{"formula": "C6H5BrN2", "sg": "P-1, triclinic", "xc": "HSE06+D3", "maximum first-shell bond length around bromine [Å]": 2.077}
{"formula": "AgSb2Br12", "sg": "P-1, triclinic", "xc": "r2SCAN+D3(BJ)", "maximum first-shell bond length around bromine [Å]": 2.734}
{"formula": "C16H4Br4N4", "sg": "P-1, triclinic", "case": "under biaxial strain of +1.2% in the (100) plane", "xc": "HSE06+D3", "maximum first-shell bond length around bromine [Å]": 1.873, "(100) out-of-plane strain [%]": -1.643}
{"formula": "TlNbOBr4", "sg": "C2", "case": "+0.8% biaxial strain in the (010) plane", "xc": "r2SCAN+rVV10", "maximum first-shell bond length around bromine [Å]": 2.566, "(010) out-of-plane strain [%]": -0.289}
{"formula": "GaBr2", "sg": "C2/m, monoclinic", "case": "under an applied pressure of 6 GPa", "xc": "r2SCAN+rVV10", "maximum first-shell bond length around bromine [Å]": 2.419, "relative volume change [%]": -17.78}
{"formula": "C13H11Br2N2Sb", "sg": "Cm", "case": "+0.8% biaxial strain in the (001) plane", "xc": "DFT-r2SCAN", "maximum first-shell bond length around bromine [Å]": 2.992}
{"formula": "C26H12Br4GaS14", "sg": "P2_1/m, monoclinic", "case": "under biaxial strain of -0.8% in the (001) plane", "xc": "r2SCAN+D3(BJ)", "maximum first-shell bond length around bromine [Å]": 2.342}
{"formula": "Br", "sg": "Cmce, orthorhombic", "case": "under an applied pressure of 1 GPa", "xc": "HSE06+D3", "maximum first-shell bond length around bromine [Å]": 2.307, "relative volume change [%]": -11.26}
{"formula": "orthorhombic CsPbBr3", "sg": "Pnma", "case": "-2.4% uniaxial strain along [010]", "xc": "DFT-r2SCAN", "maximum first-shell bond length around bromine [Å]": 3.242, "mean transverse strain ε_trans [%]": 0.890}
{"formula": "C8H6BrN3O2", "sg": "P-1", "case": "-2.4% biaxial strain in the (001) plane", "xc": "r2SCAN+D3(BJ)", "maximum first-shell bond length around bromine [Å]": 1.894, "(001) out-of-plane strain [%]": 1.506}
{"formula": "WSBr4", "sg": "P-1, triclinic", "xc": "HSE06+D3", "maximum first-shell bond length around bromine [Å]": 2.462}
{"formula": "UO2Br", "sg": "Cmcm", "case": "+2.4% uniaxial strain along [100]", "xc": "rVV10", "maximum first-shell bond length around bromine [Å]": 3.058, "mean transverse strain ε_trans [%]": -0.372}
{"formula": "C4H5BrClN3", "sg": "P-1, triclinic", "case": "under an applied pressure of 1 GPa", "xc": "r2SCAN+D3(BJ)", "maximum first-shell bond length around bromine [Å]": 1.879, "relative volume change [%]": -6.028}
{"formula": "PbH3Br", "sg": "Cmc2_1, orthorhombic", "case": "under an applied pressure of 5 GPa", "xc": "HSE06+D3", "maximum first-shell bond length around bromine [Å]": 2.969, "relative volume change [%]": -23.52}
{"formula": "Ca4SbBr5", "sg": "C2/m, monoclinic", "case": "+3% uniaxial strain parallel to [010]", "xc": "DFT-HSE06", "maximum first-shell bond length around bromine [Å]": 3.138, "mean transverse strain ε_trans [%]": -0.820}
{"formula": "C26H8Br2F14N2O4", "sg": "P-1, triclinic", "case": "under an applied pressure of 0.5 GPa", "xc": "HSE06+D3", "maximum first-shell bond length around bromine [Å]": 1.881, "relative volume change [%]": -3.514}